DFT results

* Mo(110) with 0.9 O per nm² on its terrace, etch step *Mo + *O → MoO(g) (the Mo is an adatom, and takes O from the terrace), 1.12 nm² cell: r²SCAN+rVV10 (remark: not checked against measurements) reaction energy with the adsorbed products as the final state 0.45 eV
* bare Ru(0001), reaction HfCp2Me2 → Hf(C5H5)Me2* + C5H5* (HfCp2Me2 = bis(cyclopentadienyl)dimethylhafnium), 1.01 nm² cell: optB88-vdW//r²SCAN+rVV10 (remark: not checked against measurements) ΔE_rxn (separated reactants → adsorbed products) -3.10 eV